{"compound": "orthorhombic FeCo₂Ga", "space_group": "Cmmm", "method": "SevenNet-0 (machine-learned potential)", "lowest optical phonon at the zone centre (negative if imaginary) [cm⁻¹]": 114.5}
{"compound": "antiperovskite Fe₃GaC", "method": "DFT-PBEsol", "formation energy [eV per atom]": -0.14}